{"formula": "CaCu3Al4O12", "sg": "#204", "xc": "r²SCAN", "density [g/cm³]": 4.90, "energy above competing phases [meV/atom]": 56, "cohesive energy [eV/atom]": 5.31, "states at Fermi level [per eV per atom]": 0.43}
{"formula": "Cu3PSe4", "sg": "I-42m", "xc": "r²SCAN", "bulk modulus [GPa]": 72}
{"formula": "La3SnO6", "sg": "R-3", "xc": "r²SCAN", "formation energy [eV per atom]": -3.13}
{"formula": "Fe4ZnGa", "sg": "C2/m", "xc": "r²SCAN", "bulk modulus [GPa]": 161}
{"formula": "K2Cd3Te4", "sg": "#6", "xc": "G0W0 from r²SCAN (with r²SCAN's spin-orbit coupling added)", "computed least direct gap by G0W0 with spin-orbit coupling [eV]": 2.52, "computed excess of the least direct gap over the band gap by G0W0 with spin-orbit coupling [eV]": 0.00}
{"formula": "Y17Zr20N40", "sg": "#166", "xc": "PBEsol", "density [g/cm³]": 6.37, "energy above competing phases [meV/atom]": 56, "states at Fermi level [per eV per atom]": 0.16}
{"formula": "Ag3Mg2AsO6", "sg": "#12", "xc": "r²SCANh", "volume [Å³ per atom]": 11.9}
{"formula": "Bi4Se2S", "sg": "#166", "case": "(0001) slab", "xc": "r²SCAN+D4", "surface energy [J/m²]": 0.17}
{"formula": "Re3B4", "sg": "#194", "xc": "r²SCAN", "volume [Å³ per atom]": 9.9}
{"formula": "CaCdBe2F8", "sg": "I-4", "case": "(105) surface", "xc": "r²SCAN", "surface energy [J/m²]": 0.69}
{"formula": "Al5Mo7N14", "sg": "C2221", "xc": "r²SCAN", "magnetic moment [μB per atom]": 0.00}
{"formula": "AgInSnSe2S2", "sg": "#74", "xc": "r²SCAN+rVV10", "shear modulus [GPa]": 21, "Young's modulus [GPa]": 58}